DFT results

Formula  System  Theory  Remark  Rh 3d5/2 core-level binding energy (CLBE, Fermi-level reference, aligned to one measured peak) [eV]  EB(Rh 3d5/2) − EB(substrate Rh 3d5/2) [eV]
bare Rh(111) surface  surface Rh atom (bonded to 9 Rh, and to O of the adsorbate; 0.1 Å above the adsorbate-free surface's top heavy atom) beside intact adsorbed WOCl4, surface concentration Γ = 1.01 nm⁻²  PBEsol ΔSCF on r2SCAN+rVV10 geometries  its lab check passed, but had no case like this; partly dissociated, with a bond stretched by over 18%; at best metastable, as a reacted form is lower  307.05  -0.17